{"compound": "Mn5O8", "space_group": "C2/m", "method": "RPBE", "remark": "doubtful: it includes the strain energy of another functional's geometry", "energy of formation [eV/atom]": -1.6}
{"compound": "θ-alumina", "method": "GGA-PBE", "energy of formation [eV/atom]": -3.0, "experiment": "Al2O3 (phase not stated): formation enthalpy -1669.8 kJ/mol (298 K)"}
{"compound": "CdZnSe2", "space_group": "R3m", "method": "PET-OMAD-S (machine-learned potential)", "energy of formation [eV/atom]": -0.6}
{"compound": "CrGaF5", "space_group": "Immm", "method": "RPBE", "remark": "doubtful: it includes the strain energy of another functional's geometry", "energy of formation [eV/atom]": -2.3}
{"compound": "Ga5AlN4P2", "space_group": "P3m1", "method": "PBE+D4", "remark": "doubtful: it includes the strain energy of another functional's geometry", "energy of formation [eV/atom]": -0.4}
{"compound": "Mn6SnGeC2", "space_group": "P4/mmm", "method": "SevenNet-0 (machine-learned potential)", "energy of formation [eV/atom]": -0.1}
{"compound": "NbTa", "space_group": "P4/mmm", "method": "PET-OMat-S (machine-learned potential)", "energy of formation [eV/atom]": 0.2}
{"compound": "HfO2", "space_group": "Pca21", "method": "DFT-LDA", "remark": "doubtful: it includes the strain energy of another functional's geometry", "energy of formation [eV/atom]": -3.9, "experiment": "HfO2 (phase not stated): formation enthalpy -1113.7 kJ/mol"}
{"compound": "Cu4SnSiO8", "space_group": "P2/m", "method": "GGA-PBE", "energy of formation [eV/atom]": -1.0}
{"compound": "Sr2Sc2CAs2", "space_group": "P-6m2", "method": "SevenNet-l3i5 (machine-learned potential)", "energy of formation [eV/atom]": -0.6}
{"compound": "LiCu2", "space_group": "P-3m1", "method": "r2SCAN meta-GGA", "energy of formation [eV/atom]": 0.0}
{"compound": "Pt3GeSe4", "system": "two-dimensional (2D) nanosheet", "method": "SevenNet-0 (machine-learned potential)", "energy of formation [eV/atom]": 0.1}
{"compound": "Te2MoO9", "space_group": "Cmmm", "method": "GGA-PBEsol", "energy of formation [eV/atom]": -1.2}
{"compound": "Na3AuH4O4", "space_group": "Cm", "method": "PBE+D3(BJ)", "remark": "doubtful: it includes the strain energy of another functional's geometry", "energy of formation [eV/atom]": -1.0}
{"compound": "La2Ag3Pd3Al4", "space_group": "Amm2", "method": "GGA-PBE", "energy of formation [eV/atom]": -0.6}
{"compound": "cubic CaTiO3", "space_group": "Pm-3m", "method": "SevenNet-l3i5 (machine-learned potential)", "energy of formation [eV/atom]": -3.1, "experiment": "CaTiO3 (Pnma): formation enthalpy -1660.6 kJ/mol, or -3.4422 eV/atom (298 K)"}
{"compound": "Ta5VC2N4", "space_group": "Cm", "method": "r2SCAN meta-GGA", "remark": "doubtful: it includes the strain energy of another functional's geometry", "energy of formation [eV/atom]": -1.0}
{"compound": "W3Re", "space_group": "Immm", "method": "WC", "remark": "doubtful: it includes the strain energy of another functional's geometry", "energy of formation [eV/atom]": 0.0}
{"compound": "SnCdSeTe", "space_group": "Pmm2", "method": "PET-MAD-S 1.6 (machine-learned potential)", "energy of formation [eV/atom]": -0.4}
{"compound": "VRu5Co4", "space_group": "P4/mmm", "method": "revPBE", "remark": "doubtful: it includes the strain energy of another functional's geometry", "energy of formation [eV/atom]": 0.2}
{"compound": "Nb2S5", "space_group": "C2", "method": "GGA-PBE", "energy of formation [eV/atom]": -0.7}
{"compound": "GaSc3N4", "space_group": "P4/mmm", "method": "GGA-PBE", "energy of formation [eV/atom]": -1.4}
{"compound": "WPtSe2Te2", "space_group": "P2/m", "method": "PW91", "remark": "doubtful: it includes the strain energy of another functional's geometry", "energy of formation [eV/atom]": -0.1}
{"compound": "Ca2BiNbO6", "space_group": "I4/m", "method": "TPSS", "remark": "doubtful: it includes the strain energy of another functional's geometry", "energy of formation [eV/atom]": -2.4}
{"compound": "Sr3Hg3As2P", "space_group": "P-6", "method": "GGA-PBE", "energy of formation [eV/atom]": -0.6}
{"compound": "Ge5Si9", "space_group": "R3m", "method": "GGA-PBE", "energy of formation [eV/atom]": 0.0}
{"compound": "Mg2ZrVS6", "space_group": "R3", "method": "GGA-PBE", "energy of formation [eV/atom]": -1.2}
{"compound": "AgIn3", "space_group": "P63/mmc", "method": "GGA-PBE", "remark": "doubtful: it includes the strain energy of another functional's geometry", "energy of formation [eV/atom]": 0.1}
{"compound": "Nb4SbAsP2", "space_group": "Pc", "method": "rSCAN", "remark": "doubtful: it includes the strain energy of another functional's geometry", "energy of formation [eV/atom]": -0.7}
{"compound": "TaCo6In", "space_group": "P63/mmc", "method": "GGA-PBE", "energy of formation [eV/atom]": 0.1}
{"compound": "Ti3VO6", "space_group": "Pm", "method": "SCAN", "remark": "doubtful: it includes the strain energy of another functional's geometry", "energy of formation [eV/atom]": -3.0}
{"compound": "Nb2O5 (niobium pentoxide)", "space_group": "Pmmn", "method": "DFT-LDA", "energy of formation [eV/atom]": -3.0, "experiment": "Nb2O5 (phase not stated): formation enthalpy -1939 kJ/mol (298 K)"}